DFT results

trigonal In$_2$AlN$_3$ (P3m1, no. 156), neutral $\mathrm{In_{Al}}$ center (site 2 of 2), simulation box of 36 atoms / DFT (r2SCAN) / mean outward relaxation of the nearest neighbours around the defect 0.214 Å / greatest distance moved by any host atom 0.234 Å